L12 LaPd3 (#221) was studied in r2SCAN meta-GGA, where its calculated density equals 10.25 g cm⁻³, its cohesion energy equals 4.88 eV per atom and its density of states at the Fermi energy equals 0.23 per eV per atom.
Dy3Co6Ge5 (#71) was studied in r2SCAN meta-GGA, where its calculated density equals 9.12 g cm⁻³, its energy above the convex hull of competing phases equals 53 meV/atom and its density of states at the Fermi energy equals 0.52 per eV per atom.
Ag6ZnAl (#187) was studied in r2SCAN meta-GGA, where its calculated density equals 9.29 g cm⁻³, its energy above the convex hull of competing phases equals 31 meV/atom, its cohesion energy equals 2.81 eV per atom and its density of states at the Fermi energy equals 0.29 per eV per atom.
AgBiBr4 (#10) was studied in r²SCAN+rVV10, where its calculated density equals 5.67 g cm⁻³, its energy above the convex hull of competing phases equals 16 meV/atom and its cohesion energy equals 2.61 eV per atom.
Within r2SCAN meta-GGA, ScTi3N4 (#12) is found to have a calculated density of 5.11 g cm⁻³, an energy above the convex hull of competing phases of 11 meV/atom and a density of states at the Fermi energy of 0.39 per eV per atom.
Within r2SCAN meta-GGA, HgAu2SiS4 (#121) is found to have a calculated density of 7.08 g cm⁻³, an energy above the convex hull of competing phases of 177 meV/atom and a cohesion energy of 3.20 eV per atom.
gold(I) chloride (#141) was studied in rev-vdW-DF2, where its calculated density equals 7.68 g cm⁻³ and its energy above the convex hull of competing phases equals 10 meV/atom. When it is measured, the density is 7.8 g/cm³ (293 K, pycnometry).
LaNbSi (#129) (spin-paired calculation) was studied in r2SCAN meta-GGA, where its calculated density equals 6.19 g cm⁻³, its cohesion energy equals 5.60 eV per atom and its density of states at the Fermi energy equals 0.662 per eV per atom.
Within r2SCAN meta-GGA, Ti2InN (#194) is found to have a calculated density of 6.52 g cm⁻³, an energy above the convex hull of competing phases of -52 meV/atom, a cohesion energy of 5.34 eV per atom and a density of states at the Fermi energy of 0.55 per eV per atom. When it is measured, the density is 6.54 g/cm³ (hexagonal, X-ray density).
Within r2SCAN meta-GGA, L10 MnIr (P4/mmm) is found to have a calculated density of 15.13 g cm⁻³, an energy above the convex hull of competing phases of -132 meV/atom, a cohesion energy of 5.63 eV per atom and a density of states at the Fermi energy of 0.47 per eV per atom.
Within r2SCAN meta-GGA, Sc3Co2Al9 (#71) is found to have a calculated density of 3.62 g cm⁻³, an energy above the convex hull of competing phases of 101 meV/atom, a cohesion energy of 4.28 eV per atom and a density of states at the Fermi energy of 0.23 per eV per atom.
Within r2SCAN meta-GGA, Mn11Pd21 (#123) is found to have a calculated density of 9.92 g cm⁻³, an energy above the convex hull of competing phases of 22 meV/atom, a cohesion energy of 4.24 eV per atom and a density of states at the Fermi energy of 0.45 per eV per atom.
Within r2SCAN meta-GGA, BaAgSF (P4/nmm) is found to have a calculated density of 5.83 g cm⁻³, an energy above the convex hull of competing phases of -31 meV/atom and a cohesion energy of 4.46 eV per atom.
Within r2SCAN meta-GGA, quadruple perovskite SrCu3Fe4O12 (#204) is found to have a calculated density of 5.97 g cm⁻³, an energy above the convex hull of competing phases of 11 meV/atom, a cohesion energy of 4.76 eV per atom and a density of states at the Fermi energy of 0.14 per eV per atom.
Ag2I3Br (P-1) was studied in r²SCAN+rVV10, where its calculated density equals 6.02 g cm⁻³ and its cohesion energy equals 2.25 eV per atom.
Within r2SCAN meta-GGA, gallium nitride (spin-paired calculation) is found to have a calculated density of 6.11 g cm⁻³ and a cohesion energy of 4.47 eV per atom. In the lab, GaN (wurtzite, P63mc) shows a density of 6.1 g/cm³ (300 K) and a cohesive energy of 4.48 eV per atom.
Within r2SCAN meta-GGA, KCu4As2 (#166) is found to have a calculated density of 5.90 g cm⁻³, an energy above the convex hull of competing phases of -15 meV/atom, a cohesion energy of 3.39 eV per atom and a density of states at the Fermi energy of 0.28 per eV per atom.
ordered Na0.5Li0.5VO3 (#15) was studied in r2SCAN meta-GGA, where its calculated density equals 3.03 g cm⁻³, its energy above the convex hull of competing phases equals 6 meV/atom and its cohesion energy equals 5.42 eV per atom.
Within r2SCAN meta-GGA, Ho2Cu2Sn (#65) is found to have a calculated density of 9.21 g cm⁻³, an energy above the convex hull of competing phases of 28 meV/atom and a density of states at the Fermi energy of 0.67 per eV per atom.
Within r2SCAN meta-GGA, ordered K1.5Li1.5P (#156) is found to have a calculated density of 1.59 g cm⁻³, an energy above the convex hull of competing phases of 95 meV/atom and a cohesion energy of 2.25 eV per atom.
Within r2SCAN meta-GGA, Bi2CdO5 (#61) is found to have a calculated density of 8.48 g cm⁻³, an energy above the convex hull of competing phases of 9 meV/atom and a cohesion energy of 3.62 eV per atom.
zirconium triselenide (#11) was studied in rev-vdW-DF2, where its calculated density equals 5.71 g cm⁻³ and its energy above the convex hull of competing phases equals -55 meV/atom.
Within r²SCAN+U, KFe4Si3O12 (P1) is found to have a calculated density of 3.57 g cm⁻³ and an energy above the convex hull of competing phases of 33 meV/atom.
Within optB86b-vdW, BaCu6As2 (P4/mmm) is found to have a calculated density of 7.33 g cm⁻³, an energy above the convex hull of competing phases of 24 meV/atom and a density of states at the Fermi energy of 0.33 per eV per atom.